When an O atom (bonded to 2 In and 2 Zn; 2.71 Å from the defect) at interstitial H (charge -1; as H on metal; nearest metals In at 1.8 Å, In at 2.0 Å, In at 2.9 Å, Zn at 3.0 Å and Zn at 3.0 Å) in amorphous In-Ga-Zn oxide (In:Ga:Zn = 1:1:2) is calculated with HSE06 on r2SCAN geometries (remark: such values missed their lab check; a learned potential made the glass; usually not the lowest form at this charge; includes a lasting rearrangement of the glass), the C_Q (e²qQ/h) of ¹⁷O is -3.16 MHz.
We ran r²SCAN on an O atom (bonded to 1 In and 2 Ga; 3.09 Å from the defect) at an O vacancy (charge 0; the missing O was bonded to 3 In and 1 Ga; nearest metals In at 1.7 Å, In at 2.0 Å, Ga at 2.2 Å, In at 2.7 Å and Ga at 3.3 Å) in In-Ga-O in the amorphous phase (In:Ga at. ratio 2:1) (remark: such values missed their lab check; a learned potential made the glass; includes a lasting rearrangement of the glass) and found that its C_Q (e²qQ/h) of ¹⁷O is 4.18 MHz and its asymmetry parameter of the nuclear quadrupole interaction is 0.16.
We ran r²SCAN on an O atom (bonded to 4 In at 2.10 to 2.16 Å) in In-Ga-O in the amorphous phase (In:Ga at. ratio 1:1) (pristine, quenched model 1) (remark: such values missed their lab check; a learned potential made the glass; the sign means little, as η is near 1) and found that its C_Q (e²qQ/h) of ¹⁷O is 1.39 MHz and its asymmetry parameter of the nuclear quadrupole interaction is 0.96.
We ran HSE06 on r2SCAN geometries on an O atom (bonded to 1 In, 1 Ga and 2 Zn; 2.79 Å from the defect) at an O vacancy holding two H (charge +2; as one H on metal and a hydroxyl; the missing O was bonded to 1 In, 1 Ga and 2 Zn; nearest metals Zn at 1.7 Å, Ga at 2.0 Å, Zn at 2.1 Å, In at 3.0 Å and Ga at 3.4 Å) in amorphous In-Ga-Zn oxide (In:Ga:Zn = 3:1:2) (remark: such values missed their lab check; a learned potential made the glass; includes a lasting rearrangement of the glass) and found that its C_Q (e²qQ/h) of ¹⁷O is -2.74 MHz.
We ran LAK on r2SCAN geometries on an O atom (bonded to 3 In and 1 Ga; 3.36 Å from the defect) at an O vacancy (charge 0; the missing O was bonded to 3 In and 1 Zn; nearest metals Zn at 1.8 Å, In at 1.9 Å, In at 2.1 Å, In at 2.2 Å and In at 3.6 Å) in non-crystalline In–Ga–Zn oxide with [In]:[Ga]:[Zn] = 2:1:1 (remark: such values missed their lab check; a learned potential made the glass; includes a lasting rearrangement of the glass) and found that its C_Q (e²qQ/h) of ¹⁷O is -2.58 MHz.
When an O atom (bonded to 1 In, 1 Ga and 2 Zn at 1.84 to 2.25 Å) in amorphous InGaZnO4 of low density (4.75 g/cm³) (defect-free, quenched sample 6) is calculated with r²SCAN (remark: such values missed their lab check; a learned potential made the glass), the C_Q (e²qQ/h) of ¹⁷O is -2.73 MHz and the asymmetry parameter of the nuclear quadrupole interaction is 0.22.
When an O atom (bonded to 3 Ga; 3.82 Å from the defect) at an O vacancy (charge +2; the missing O was bonded to 3 Ga; nearest metals Ga at 2.5 Å, Ga at 2.6 Å, Ga at 2.8 Å, Zn at 3.5 Å and Ga at 3.6 Å) in amorphous In-Ga-Zn oxide (In:Ga:Zn = 1:2:1) is calculated with HSE06 on r2SCAN geometries (remark: such values missed their lab check; a learned potential made the glass; includes a lasting rearrangement of the glass), the C_Q (e²qQ/h) of ¹⁷O is 6.11 MHz.
When an O atom (bonded to 2 Ga and 1 Zn; 2.66 Å from the defect) at an O vacancy (charge 0; the missing O was bonded to 2 Ga and 1 Zn; nearest metals Ga at 1.3 Å, Ga at 1.3 Å, Zn at 3.0 Å, Zn at 3.0 Å and Zn at 3.5 Å) in non-crystalline In–Ga–Zn oxide with [In]:[Ga]:[Zn] = 1:3:6 is calculated with r²SCAN (remark: such values missed their lab check; a learned potential made the glass; includes a lasting rearrangement of the glass), the C_Q (e²qQ/h) of ¹⁷O is 5.46 MHz and the asymmetry parameter of the nuclear quadrupole interaction is 0.83.